{"compound": "orthorhombic iridium(IV) fluoride (IrF4)", "space_group": "Fdd2, orthorhombic", "method": "optB88-vdW//rev-vdW-DF2", "remark": "open d shells are described poorly without a U; only collinear orders in a small cell were searched", "net magnetic moment per formula unit [μB]": 1, "largest atomic moment [μB]": 0.65}